First-principles data

- Ta₃ZrSi₂ (Fmm2): MACE-MPA-0 (machine-learned potential) V/N 16.9 Å^3/atom
- ordered Cd₀.₈Zn₀.₂Se (I4̄), -1.2% (001) biaxial strain: r²SCAN electron band mass 0.10 m_0
- InAu₆Sr₂ (Fm3̄m), pressurized to 1 GPa: GGA-PBEsol (remark: doubtful) mean density of states in a window of roughly ±0.2 eV centred on E_F 0.252 states/eV per atom
- CoAl₂Nb (I4/mmm), ferromagnetic: GGA-PBEsol mean density of states in a window of roughly ±0.4 eV centred on E_F 1.087 states/eV per atom, spin polarisation in the vicinity of the Fermi level -10.04 %, maximum atom-resolved spin moment 0.537 μB
- K5HCl4 (R-3m): PET-MAD-S 1.6 (machine-learned potential) K_0 18 GPa
- Mn₂LaGeSi (I4mm), ferromagnetic (100) planes stacked antiferromagnetically: mBEEF net magnetization 0.00 μB per atom
- MgGaFe₆ (P4/mmm): HSE06 (remark: doubtful: it relaxed to a cell whose proportions differ from the given one's by over 8%) calculated VBM–CBM gap 0.00 eV
- Ga₂Ge₂Te₇ (C2/m): HSE06 calculated VBM–CBM gap 0.00 eV
- Al₅CoRu₅Nb (I4̄m2): SevenNet-l3i5 (machine-learned potential) (remark: without LO-TO splitting) highest phonon wavenumber at q = 0 (without LO–TO splitting) 330 cm^-1
- Ir3Ge4 (R-3m): r²SCAN V/N 16.7 Å^3/atom
- demicheleite-(Br) (BiSBr) (Pnma): AM05 electron band mass 0.38 m_0
- TiRe₃S₄Te₄ (R3m): MACE-MPA-0 (machine-learned potential) elastic constant C44 22.24 GPa, isotropic Poisson ratio (VRH) 0.319, polycrystalline longitudinal elastic wave velocity v_l 3.659 km/s, transverse acoustic velocity v_T in polycrystalline form 1.888 km/s, Debye temperature Θ_D from the average sound velocity 223.5 K
- Cu₄MnS₅ (I4̄), +2% (001) biaxial strain: MACE-MPA-0 (machine-learned potential) V/N 18.1 Å^3/atom
- Rh5Ni (Cmmm): GGA-PBEsol V/N 13.1 Å^3/atom
- Pd₂IrLa₃Mg₃ (P6̄2m): HISS+SOC mean density of states in a window of roughly ±0.2 eV centred on E_F 0.543 states/eV per atom
- AlGaIn₅N₇ (R3m), [0001] axis strained uniaxially by -1%: r²SCAN calculated VBM–CBM gap 1.13 eV